Simulation summary

Crystal	Symmetry	Case	Method	Remark	Result	observed
CuAu-ordered Ga0.5Al0.5As	P-4m2, No. 115	-	PBE	-	mean atomic volume 24 Å³ per atom	-
intermetallic Ni2Cu5	C2/m, No. 12	-	vdW-DF-C09	-	density of electronic states g(E) within roughly 0.2 eV on either side of the Fermi level 0.525 states/eV per atom	-
intermetallic Ag2LiZn	P4/mmm, No. 123	-	r2SCAN	-	mean atomic volume 15 Å³ per atom	-
Y2TaNbO8	P1	-	PBEsol	-	conduction-band effective mass 1.44 m_0	-
intermetallic Ag2In	R3m, No. 160	(11-20) slab, 9.1 Å thin film	r2SCAN	doubtful	density of electronic states g(E) within roughly 0.2 eV on either side of the Fermi level 0.328 states/eV per atom	-
fcc Sn	-	(110) slab, 8.5 Å thin film	PET-OMat-S (machine-learned potential)	-	surface energy 0.3 J/m2	Sn (I41/amd): mean surface energy 0.685 J/m² (at the melting point)
ordered W0.75Mo0.25S2	P-6m2, No. 187	scandium at the molybdenum position (Sc_Mo), sublattice concentration 1/4	r2SCAN+D3(BJ)-ATM	doubtful: the moment doesn't fit the electron count, so bands are partly filled on this k-mesh	total magnetic moment per cell 1.982 Bohr magnetons; largest local magnetic moment (spin contribution) 0.336 Bohr magnetons	-
CdI2-type PtO2	-	2D form, 4 layers thick	LDA	-	conduction-band effective mass 0.84 m_0	-